DFT results

According to RPBE, a Hf_Sc center in Al3 Sc1 (No. 221) (remark: not checked against measurements) has an E_f − E_f,min for Hf sites, Al-rich limit bounded by zero native defect formation energy of 0.00 eV, an E_f − E_f,min for Hf sites, Sc-rich limit bounded by zero native defect formation energy of 0.00 eV and a ΔEf relative to the most stable Hf site (midpoint chemical potentials) of 0.00 eV.
At the RPBE level, Hf on Mo's site in MoSi2 (I4/mmm) (remark: not checked against measurements) shows an E_f − E_f,min for Hf sites, Mo-rich limit bounded by zero native defect formation energy of 2.82 eV, an E_f − E_f,min for Hf sites, Si-rich limit bounded by zero native defect formation energy of 0.00 eV and a ΔEf relative to the most stable Hf site (midpoint chemical potentials) of 0.00 eV.
According to RPBE, a Hf_Si center in Si2 Ti1 (No. 70) (axes labelled so that c > b > a) (remark: not checked against measurements) has an E_f − E_f,min for Hf sites, Ti-rich limit bounded by zero native defect formation energy of 0.14 eV, an E_f − E_f,min for Hf sites, Si-rich limit bounded by zero native defect formation energy of 5.19 eV and a ΔEf relative to the most stable Hf site (midpoint chemical potentials) of 2.67 eV.
At the PBEsol level, a Hf_Ni center in Al1 Ni1 (No. 221) (remark: not checked against measurements) shows an E_f − E_f,min for Hf sites, Ni-rich limit bounded by zero native defect formation energy of 3.04 eV, an E_f − E_f,min for Hf sites, Al-rich limit bounded by zero native defect formation energy of 1.05 eV and a ΔEf relative to the most stable Hf site (midpoint chemical potentials) of 2.04 eV.
At the r²SCAN level, a Hf_Ru center in Al1 Ru1 (No. 221) (remark: not checked against measurements; may not be converged with the cell's size) shows an E_f − E_f,min for Hf sites, Ru-rich limit bounded by zero native defect formation energy of 2.47 eV, an E_f − E_f,min for Hf sites, Al-rich limit bounded by zero native defect formation energy of 0.57 eV and a ΔEf relative to the most stable Hf site (midpoint chemical potentials) of 1.52 eV.
According to PBEsol, a Hf_i center in Co1 Si2 (No. 225) (remark: not checked against measurements) has an E_f − E_f,min for Hf sites, Co-rich limit bounded by zero native defect formation energy of 0.00 eV, an E_f − E_f,min for Hf sites, Si-rich limit bounded by zero native defect formation energy of 0.00 eV and a ΔEf relative to the most stable Hf site (midpoint chemical potentials) of 0.00 eV.